DFT results

## a shorted capacitor of tetragonal (P4mm) KNbO3 (001) between SrO-ended SrNbO3(001) electrodes, 17 cation planes thick, ending in NbO2, cubic perovskite SrNbO3 strained to fit the film, abrupt single-domain model
r2SCAN+rVV10 results
remark: this method missed its lab check; sensitive to the k-mesh; carriers spilled into the film in r2SCAN+rVV10, so barriers and fields reflect a pinned band edge, not the interface; rough, as the potential in the film isn't linear; includes any change in the interface's bonding
change in the electron barrier on polarization switching (pointing away from the electrode minus toward it): -0.10 eV
change in the electron barrier on polarization switching (pointing away from the electrode minus toward it, scaled to a thick film): -0.31 eV
effective screening length: -0.036 Å

## gas-phase dissociative ionization e⁻ + Al(iPr)Cl → AlCl⁺ + iPr + 2 e⁻
r2SCAN-D4//ωB97X-D3(BJ) results
remark: not checked against measurements
thermochemical threshold energy at 0 K: 10.11 eV

## CN⁻ formation by electron attachment to gas-phase HNC with loss of a neutral hydrogen atom, parent molecule: hydrogen isocyanide
r2SCAN-D4//ωB97X-D3(BJ) results
remark: not checked against measurements
thermochemical threshold energy at 0 K: 0.91 eV

## HNEtMe adsorbed on Si(100)-(2×1), with one H on each dimer atom, molecular adsorption, coverage 0.85 nm⁻²
r2SCAN+rVV10 results
shortest nonbonded distance from adsorbate H to surface H: 2.24 Å

## MoCl4 + NH3 → MoH(NH2)Cl4 (gas phase, oxidative addition)
ωB97M-V//ωB97X-D3(BJ) results
remark: this method missed its lab check on transition metals' reaction enthalpies; a species has a lower, rearranged form
reaction enthalpy at 298 K: 126.8 kJ/mol
Gibbs energy of reaction at 100 °C and 1 bar: 185.6 kJ/mol
Gibbs energy of reaction at 200 °C and 1 bar: 200.8 kJ/mol
Gibbs energy of reaction at 300 °C and 1 bar: 215.5 kJ/mol
Gibbs energy of reaction at 400 °C and 1 bar: 230.0 kJ/mol

## amorphous SiCN:H with a hydrogen content of 21 at.% (simulation cell Si46N32C26H28), one H2O molecule, most favorable site in one cell, center to nearest glass atom 2.05 Å before insertion, shortest contact after insertion 2.00 Å for H–H, no thermal motion
r2SCAN+rVV10 results
remark: the glass is a bond-switching model; for the intact gas, which may also react with the glass
harmonic wavenumber of the guest with the glass held still (7th highest mode): 200 cm-1
harmonic wavenumber of the guest with the glass held still (8th highest mode): 170 cm-1
harmonic wavenumber of the guest with the glass held still (9th highest mode): 100 cm-1

## elementary step CHNH* → CNH* + H* on the Si-terminated (011) surface of MnP-type RhSi (axes b < a < c)
optB88-vdW//rev-vdW-DF2 results
remark: the same calculation in rev-vdW-DF2 missed its lab check
activation barrier from the adsorbed reactant: 1.24 eV

## 4H-SiC (space group P63mc), Mn on Si's site, 4H polytype, charge -1, spin 2, on the quasi-cubic site of Si, about Cs symmetry, nucleus: Si with 4 C at 1.87 to 1.91 Å, 3.1 Å from the atom with the most spin, mean of 3 alike
HSE06 results
net spin on the atom (in its Voronoi cell): 0.017 electrons
net s spin on the atom (in its PAW sphere): 0.004 electrons
net p spin on the atom (in its PAW sphere): 0.006 electrons
net d spin on the atom (in its PAW sphere): 0.002 electrons

## P63mc 4H-SiC with 2.78% N occupancy of the C sublattice (1.3×10²¹ cm⁻³), periodically repeated neutral dopants, h site coordinated by 4 Si, r2SCAN lattice constants of the pristine host, site symmetry 3m, no SOC
r2SCAN results
remark: not checked against measurements; another form is close in energy, and other methods may prefer it
dopant scattering potential for electrons (rms matrix element times cell volume, between states 0.79 Å⁻¹ apart and 0.40 eV from the band edge): 15 eV Å³

## Si-terminated IrSi(011) slab (axes b < a < c) carrying adsorbed SiHCH2CHCH2
optB88-vdW//rev-vdW-DF2 results
remark: the same calculation in rev-vdW-DF2 missed its lab check
formation energy (against CH4(g), SiH4(g) and H2(g)): 1.02 eV

## Mg in place of one Co atom 4.3 Å below the Co/Si-terminated CoSi(100) surface
rev-vdW-DF2 results
height of Mg above the clean surface's top atoms: -4.32 Å
displacement of Mg from the lattice site: 0.05 Å
distance from Mg to the nearest Si: 2.48 Å
distance from Mg to the nearest Co: 2.59 Å
Bader charge of Mg: 1.51 e
largest displacement of a host atom: 0.22 Å

## elementary step SiHOCH3* + * → SiOCH3* + H* on NbSi2(10-12) with Si termination
harmonic transition-state theory on optB88-vdW//rev-vdW-DF2 results
remark: the same calculation in rev-vdW-DF2 missed its lab check on barriers; the surface itself rearranges
log10 of the forward rate constant in s⁻¹ (200 °C): 11.6
log10 of the forward rate constant in s⁻¹ (300 °C): 11.9
log10 of the forward rate constant in s⁻¹ (400 °C): 12.2

## elementary step AlBrI3* + * → AlBrI2* + I* on Al3Ti(110) with Al termination
RPBE//rev-vdW-DF2 results
remark: this method puts whole depositions too far uphill
reaction energy (each species adsorbed separately): -0.82 eV

## amorphous InGaZnO_x (In/Ga/Zn molar ratio 1/1/4), O atom (neighbours Zn at 2.01 Å (which has 4 O), In at 2.15 Å (5 O), In at 2.16 Å (6 O), Zn at 2.18 Å (5 O)), pristine structure from quench run 2
r2SCAN ΔSCF results
remark: not checked against measurements; a learned potential made the glass
core-level O 1s binding-energy shift (relative to its element's mean in the defect-free film): -0.62 eV

## Ga2O3 with an amorphous structure, O atom (bonded to 3 Ga at 1.86 to 1.90 Å), pristine structure from quench run 1
r2SCAN results
remark: such values missed their lab check; a learned potential made the glass
quadrupole coupling C_Q of ¹⁷O: 6.40 MHz
field-gradient asymmetry η: 0.41

## the reaction CH4* → CH3* + H* on Ni(111)
r2SCAN+rVV10//rev-vdW-DF2 results
remark: not checked against measurements
reaction energy (each species adsorbed separately): -0.25 eV

## wurtzite GaN (space group P63mc), Ca on Ga's site
DD-RSH-CAM results
distance from the Ca atom to its nearest neighbour, N (charge +1): 2.18 Å
displacement of the Ca atom from the lattice site (charge +1): 0.16 Å
distance from the Ca atom to its nearest neighbour, N (charge 0): 2.19 Å
displacement of the Ca atom from the lattice site (charge 0): 0.14 Å
distance from the Ca atom to its nearest neighbour, N (charge -1): 2.17 Å
displacement of the Ca atom from the lattice site (charge -1): 0.02 Å

## anatase TiO2 (space group I41/amd), Mn on Ti's site
r2SCAN with HSE06 band edges results
remark: less sure for a partly filled d or f shell; the host's gap is unsure; this method missed its lab check
transition level above valence band (0/-1): 2.74 eV
transition level below conduction band (0/-1): 0.89 eV

## the Si vacancy on Si-terminated ThSi2-type LaSi2(112), ideal cut, lowest-energy termination
r2SCAN + transition-state theory with r2SCAN vibrations results
remark: this method missed its lab check on pure metals' adatoms; this ideal face wouldn't be stable in equilibrium
log10 of the defect's own diffusion coefficient in cm²/s at 300 °C (across [-110]): -12.5
log10 of the surface mass-transport diffusivity δD in cm³/s at 100 °C (across [-110], stoichiometric crystal): -39.5
log10 of the surface mass-transport diffusivity δD in cm³/s at 300 °C (across [-110], stoichiometric crystal): -28.9
log10 of the surface mass-transport diffusivity δD in cm³/s at 400 °C (across [-110], stoichiometric crystal): -25.9

## beta-Si3N4 (space group P63/m), Sn on Si's site, neutral
PBEsol results
remark: its small supercell probably lowers the symmetry
distance from Sn to N (the 3 nearest N): 1.97 Å
stretching force constant between Sn and N (the 3 nearest N): 17.3 eV/Å²
distance from Sn to N (the 4th nearest N): 1.99 Å
stretching force constant between Sn and N (the 4th nearest N): 15.7 eV/Å²

## Ga–Rh pair (neutral atoms, isolated), lowest electronic state found, relative to the separated-atom limit
scalar-relativistic r2SCAN results
remark: not checked against measurements
interaction energy (0.3 Å apart): 8751.7 eV
interaction energy (0.35 Å apart): 5863.4 eV
interaction energy (0.4 Å apart): 4068.7 eV
interaction energy (0.45 Å apart): 2934.4 eV
interaction energy (0.5 Å apart): 2123.3 eV
interaction energy (0.6 Å apart): 1108.4 eV

## SiN:H (Si-rich, amorphous, H content 13 at.%, model Si52N56H16), reaction Si-N + H2O → Si-OH + H-N of one molecule with one Si-N bond, single representative site, d(Si–N) = 1.75 Å, attacked Si coordination: 1 H + 3 N, leaving N coordination: 3 Si, ∠Si–N–Si = 108° and 125° to the breaking bond
PBE0-D3(BJ) on r2SCAN+rVV10 geometries results
remark: the glass is a bond-switching model
theoretical gap of the cell at Γ (before the molecule comes): 3.99 eV
theoretical gap of the cell at Γ (with the molecule beside it, before it reacts): 3.97 eV

## MoP (molybdenum phosphide) (space group P-6m2), suspended (0001)-oriented film, 0.8 nm in thickness,, 5-atomic-layer slab, Mo termination on both surfaces, ordered H overlayer adsorbed on the upper one at a coverage of 5.5 atoms/nm²
RPBE on rescaled r2SCAN geometries results
remark: not checked against measurements
adsorption energy per H atom (against ½ H2, negative if bound, without zero-point energy): -0.70 eV

## HfO2 in the orthorhombic Pbcn structure with 3.12% La and 3.12% Nb substitution on the cation sublattice, fully relaxed, single Hf30LaNbO64 SQS
r2SCAN+rVV10 results
volume per cation site: 36.66 Å³

## reaction Ti(NH2)(Cp)* + H* → Ti(NH2)* + CpH* on N/Ti-terminated TiN(100)
harmonic transition-state theory on RPBE//rev-vdW-DF2 results
remark: only an estimate, as no saddle converged
log10 of the backward rate constant in s⁻¹ (300 °C, per site at unit coverages): 11.6

## reaction cyclo[CH2CH2CH2CH2CH2]* → cyclo[CH2CH2CH2CH2CH]* + H* on Si-terminated TiSi(210) (axes b < c < a)
harmonic transition-state theory on RPBE//rev-vdW-DF2 results
log10 of the backward rate constant in s⁻¹ (300 °C, per site at unit coverages): 8.0
log10 of the reaction probability per collision from the gas (300 °C): -17.0

## O vacancy–Cl complex near the amorphous Al2O3/bixbyite In2O3(001) interface, within non-crystalline Al2O3, 0.1 Å from interface no. 1
r2SCAN results
remark: one site in one model; a nearby site is lower; a lower state of another sort isn't counted; a lower structure may be missing; not checked against measurements
passivation reaction energy (negative if exothermic) exchanging atoms with Cl2 molecules (Fermi level at mid-gap of bixbyite In2O3): 0.10 eV
passivation reaction energy (negative if exothermic) from HCl, releasing 1/2 H2 (Fermi level at mid-gap of bixbyite In2O3): 1.07 eV

## rutile TiO2 with 2 Al for Ti and 1 O vacancy in 16 formula units, lowest arrangement found, (101) film strained 50% of the way to the lattice of MoO2, space group P1, the ideal rutile cell's axes
PBEsol results
remark: the same calculation in PBEsol on the r2SCAN+rVV10 structure missed its lab check; the rutile cell can't hold a distortion that may lower it; for one orientation of the dopants
optical permittivity along a: 5.87
optical permittivity along b: 6.01
optical permittivity along c: 7.37

## unsupported (111) nanosheet comprising 5 cationic layers of m-ZrO2 (P21/c), each surface carrying 1 added HCl per 49 Å²
one-shot HSE06 on r2SCAN+rVV10 orbitals and geometries results
remark: not checked against measurements
surface energy (mean of both faces, relative to the crystal and free HCl at 0 K): 0.68 J/m2
energy relative to the bulk monoclinic (P21/c) phase and free HCl at 0 K: 209.7 meV per cation
energy change from the bare film (per HCl taken up, negative if favorable): -1.735 eV

## fluorinated monoclinic HfO2(-111), with 18.3 F per nm², surface Hf atom (bonded to 3 O and 4 F, and to F of the adsorbate; 2.2 Å below the adsorbate-free surface's top heavy atom) beside reacted F2 (split into 2 × F (on Hf)), coverage 0.76 per nm²
r2SCAN+rVV10 results
remark: the surface is metastable, as it has a lower form; other products may be lower
shortest bond length Hf-O: 2.01 Å
longest bond length Hf-O: 2.13 Å
shortest bond length Hf-F: 2.11 Å
longest bond length Hf-F: 2.38 Å
bond length Hf-F (to the adsorbate): 2.11 Å

## gas-phase ion-pair formation e⁻ + Si(tBu)F3 → Si(tBu)F2⁺ + F⁻ + e⁻
ωB97M-V//ωB97X-D3(BJ) results
remark: not checked against measurements
thermochemical threshold energy at 0 K: 10.87 eV

## Te–Ba pair (neutral atoms, isolated), lowest electronic state found, relative to the separated-atom limit
scalar-relativistic ωB97M-V results
remark: not checked against measurements
interaction energy (0.35 Å apart): 10309.1 eV
interaction energy (0.4 Å apart): 7188.3 eV
interaction energy (0.45 Å apart): 5150.1 eV
interaction energy (0.5 Å apart): 3778.1 eV
interaction energy (0.6 Å apart): 2084.5 eV
interaction energy (0.7 Å apart): 1256.2 eV